DFT results

compound, space group, theory, remark, lowest optical phonon at the zone centre (negative if imaginary) [cm⁻¹]
AgMnAlTe3, Cm, PET-OMat-S+D3(BJ) (machine-learned potential), not the ground state, 29.12